Simulation summary

## triclinic O32ReZr15 (space group P1)
r²SCAN results
crystallographic density D_x: 6.34 g cm⁻³
energy relative to competing phases: 46 meV/atom
E_coh per atom: 7.39 eV per atom

## orthorhombic CGeNdOs2 (space group Cmcm)
r²SCAN results
crystallographic density D_x: 12.41 g cm⁻³
energy relative to competing phases: -6 meV/atom
total DOS at the Fermi energy: 0.47 per eV per atom

## monoclinic As2HoRh3 (space group C2/m)
r²SCAN results
crystallographic density D_x: 10.42 g cm⁻³
energy relative to competing phases: -3 meV/atom
total DOS at the Fermi energy: 0.28 per eV per atom

## triclinic PSc4Si8Tc6 (space group P1), treated as non-magnetic
r²SCAN results
crystallographic density D_x: 5.98 g cm⁻³
E_coh per atom: 5.65 eV per atom
total DOS at the Fermi energy: 0.308 per eV per atom

## cubic O7Pa2Pb2 (space group Fd-3m)
r²SCAN results
crystallographic density D_x: 8.79 g cm⁻³
energy relative to competing phases: 79 meV/atom
E_coh per atom: 6.34 eV per atom

## tetragonal Ni3Zn (space group I4/mmm)
r²SCAN results
crystallographic density D_x: 9.09 g cm⁻³
energy relative to competing phases: 20 meV/atom
E_coh per atom: 3.96 eV per atom
total DOS at the Fermi energy: 0.78 per eV per atom

## Y6Bi17RhO36 (space group P1)
r²SCAN results
crystallographic density D_x: 7.76 g cm⁻³
energy relative to competing phases: 108 meV/atom
E_coh per atom: 4.68 eV per atom

## Hf6Co16Ge7 (space group Fm-3m)
r²SCAN results
crystallographic density D_x: 11.02 g cm⁻³
energy relative to competing phases: 23 meV/atom
E_coh per atom: 5.25 eV per atom
total DOS at the Fermi energy: 0.38 per eV per atom

## monoclinic GaHf6N3 (space group P21/m)
r²SCAN results
crystallographic density D_x: 12.85 g cm⁻³
energy relative to competing phases: 104 meV/atom
E_coh per atom: 6.80 eV per atom
total DOS at the Fermi energy: 0.44 per eV per atom

## cubic AgTe3 (space group Im-3m)
r²SCAN+rVV10 results
crystallographic density D_x: 7.27 g cm⁻³
energy relative to competing phases: 11 meV/atom
E_coh per atom: 2.69 eV per atom
total DOS at the Fermi energy: 0.61 per eV per atom

## monoclinic CsC4O3N2H4Br (space group P21/c)
r²SCAN results
crystallographic density D_x: 2.59 g cm⁻³
energy relative to competing phases: 80 meV/atom
E_coh per atom: 4.77 eV per atom

## orthorhombic As2GaNi8 (space group Immm)
GGA-PBEsol results
crystallographic density D_x: 9.04 g cm⁻³
energy relative to competing phases: 31 meV/atom
total DOS at the Fermi energy: 0.51 per eV per atom

## KLaSe4 (space group P4/nbm)
r²SCAN results
crystallographic density D_x: 4.69 g cm⁻³
energy relative to competing phases: -4 meV/atom
E_coh per atom: 3.90 eV per atom

## rhombohedral CoCu (space group R-3m)
r²SCAN results
crystallographic density D_x: 9.18 g cm⁻³
energy relative to competing phases: 70 meV/atom
E_coh per atom: 4.24 eV per atom
total DOS at the Fermi energy: 0.46 per eV per atom

## TaV3C2 (space group Imma)
r²SCAN results
crystallographic density D_x: 8.39 g cm⁻³
energy relative to competing phases: 106 meV/atom
E_coh per atom: 6.70 eV per atom
total DOS at the Fermi energy: 0.65 per eV per atom

## orthorhombic Mo2Ta (space group Fmmm)
r²SCAN results
crystallographic density D_x: 12.64 g cm⁻³
energy relative to competing phases: 91 meV/atom
E_coh per atom: 6.50 eV per atom
total DOS at the Fermi energy: 0.48 per eV per atom